Computed values

1. Cs$_2$LiAsO$_3$ (P2$_1$/m): r2SCAN calculated density 4.26 g/cm^3, E$_{hull}$ (compound itself excluded from the hull) 20 meV atom⁻¹, E$_{coh}$ per atom 3.82 eV atom⁻¹
2. CaHf$_3$C$_2$N$_2$ (R-3m): r2SCAN calculated density 10.22 g/cm^3, E$_{hull}$ (compound itself excluded from the hull) 10 meV atom⁻¹, E$_{coh}$ per atom 7.19 eV atom⁻¹, total DOS at the Fermi energy 0.07 per eV per atom